Simulation summary

Q: What does SCAN give for zinc-blende InP (space group F-43m) (-3% uniaxial strain along [001])?
A: The mh* (harmonic average over directions) is 0.154 m_e, the strain-induced change in total energy is 4.920 meV atom⁻¹ and the longitudinal stress in uniaxial tension (+) or compression (−) is -1.767 GPa.
As measured, unstrained InP (F-43m) has a hole mass of 0.56 m_e (300 K).

Q: What does PBE+D3 give for ordered AlP0.5Sb0.5 (space group P-4m2) (pressurized to 4 GPa)?
A: The mh* (harmonic average over directions) is 0.253 m_e.

Task: estimate the GGA-PBEsol result for CsK2P (space group Fm-3m) (remark: doubtful).
Answer: mh* (harmonic average over directions) 0.828 m_e

Task: estimate the GGA-PBE result for cubic cadmium monosulfide (space group F-43m) (pressurized to 8 GPa).
Answer: mh* (harmonic average over directions) 0.307 m_e
Measurements on CdS (phase not stated) at ambient pressure find a hole mass of 0.8 m_e (weighted average).